{"compound": "perovskite cadmium metatitanate", "space_group": "Pnma", "method": "DFT-r2SCAN", "total-energy difference E − E_Pna21 [meV atom⁻¹]": 0.17}
{"compound": "MgZnO2", "space_group": "P3m1", "method": "DFT-PBEsol", "total-energy difference E − E_Pna21 [meV atom⁻¹]": 2.01}